Computed values

With r2SCAN+rVV10, we obtain for GaEt3 adsorbed on Si(111), with one Cl on each top Si atom (coverage 0.87 per nm², intact) (remark: not checked against measurements) an adsorption energy (negative if bound) of -0.53 eV. With DD-PBE0 on HSE06 geometries, we obtain for Cl replacing O neighboring Y replacing Zr (Cl$_\text{O}$–Y$_\text{Zr}$) in monoclinic ZrO$_2$ (charge -1, spin 1/2, on the O site with 3 Zr at a mean 2.09 Å, about C1 symmetry, nucleus: Zr with 6 O at 2.09 to 2.29 Å and 1 Cl at 2.46 Å, with the most spin) (remark: not checked against measurements) a quadrupole coupling eQVzz/h of ⁹¹Zr of -27.8 MHz. Calculations on gaseous NbF5(thf) (name: pentafluoro(tetrahydrofuran)niobium) with ωB97X-D3(BJ) yield a Hirshfeld charge on the Nb atom of 1.03 e, a least positive Hirshfeld charge on one F atom of -0.27 e, a most positive Hirshfeld charge on one F atom of -0.23 e and a Hirshfeld charge on the tetrahydrofuran ligand of 0.27 e. With DFT-r2SCAN, we obtain for Zn dissolved in HfB$_2$ [P6/mmm, no. 191] (rich limits set by the pure elements or spontaneous vacancies, ignoring other compounds) (remark: not checked against measurements; may not be converged with the cell's size; this route is in doubt) an equilibrium activation energy of diffusion as an interstitial, from its most stable site (Hf-rich) of 10.55 eV and an equilibrium activation energy of diffusion as an interstitial, from its most stable site (B-rich) of 10.57 eV. With LAK on r2SCAN geometries, we obtain for an In atom (bonded to 6 O; 3.55 Å from the defect) at interstitial H (charge +1; as a hydroxyl; nearest metals In at 2.7 Å, In at 2.7 Å, In at 2.8 Å, Ga at 3.0 Å and Ga at 3.4 Å) in amorphous indium-gallium oxide (1:1 In:Ga) (remark: such values missed their lab check, which had only other elements; a learned potential made the glass) a quadrupole coupling C_Q of ¹¹⁵In of -392 MHz. With rev-vdW-DF2, we obtain for the reaction Ti(N(CH3)2)Cl2* → Ti(N(CH3)2)Cl* + Cl* on Si/Ti-terminated Ti5Si3(0001) (remark: the program warned about an electronic state) a Ti-Cl distance in the transition state (breaking bond) of 2.96 Å, a magnitude of the transition state's imaginary frequency (rigid slab) of 91 cm-1, a net Bader charge on the adsorbate in the transition state of -0.60 e and a zero-point correction to the forward barrier of -0.02 eV. Calculations on one Cu atom on free-standing monolayer 1H-WSe2 with one W vacancy with r2SCAN+rVV10 (remark: not checked against measurements; assumes that the spin changes freely; leaving the opening costs more) yield a barrier to pass through the sheet from where it lands (from above) of 0.08 eV and a barrier to pass through the sheet from where it lands (from below) of 0.08 eV. Calculations on an O atom (bonded to 3 Ga at 1.83 to 2.03 Å) in amorphous 1:2:1 indium-gallium-zinc oxide (defect-free, quenched sample 8) with DFT-r2SCAN (remark: such values missed their lab check; a learned potential made the glass) yield a quadrupole coupling C_Q of ¹⁷O of 5.87 MHz and a field-gradient asymmetry η of 0.44.